Simulation summary

Calculations on a hydrogen interstitial defect (Hᵢ) in Rb₂AgRhCl₆ (space group P3̄m1, #164) with r2SCAN+rVV10, against HSE06's band edges yield a deepest defect energy level (above the VBM or below the CBM, whichever is closer) of 1.32 eV, a donor energy level below the bottom of the conduction band of 1.45 eV and an acceptor level position above E_v of 1.32 eV.
With HSE06+D3, we obtain for Nb₂MoO₆(SeO₄)₂ (space group C2, #5) an enthalpy of formation of -1.52 eV per atom.
With r2SCAN meta-GGA, we obtain for HfSn(PO4)2 (space group C2/c) a ⟨γ⟩_Wulff of 0.53 J m-2, a Wulff area ratio A_{hkl}/A_total for the dominant form of 43 %, a flatness of the minimum-surface-energy crystal shape of 2.01, an elongation of the Wulff shape of 1.06, a sphericity Ψ of the equilibrium particle shape of 0.77 and a formation energy of a 5 nm nanoparticle of -2.550 eV per atom.
With r2SCAN+rVV10, we obtain for Be₃Ga₇AlI₁₆ (space group P1, #1) a ρ of 4.48 g/cc, an energy relative to the most stable decomposition products of 56 meV per atom and a cohesive energy (E_coh) of 2.68 eV per atom.
With r2SCAN+rVV10, we obtain for the (210) surface of SrAuIn (space group Pnma) a workfunction of 3.18 eV.
Calculations on Cd₂OF₂ (space group P3̄m1, #164) with DD-RSH-CAM with spin-orbit coupling yield a calculated DD-RSH-CAM minimum direct gap minus fundamental gap of 0.02 eV.
With r2SCAN+rVV10, we obtain for ScZrTe₄ (space group P2/m, #10) a total magnetic moment per atom of 0.00 μ_B/atom.
With VASP (PBEsol with hybrid band edges), we obtain for GaSb, doped with 10^17.9 cm⁻³ Zn, grown at 700 °C with anion share 0.5 (remark: in holes, at the solubility limit) a log₁₀(doping limit/cm⁻³) of 20.33.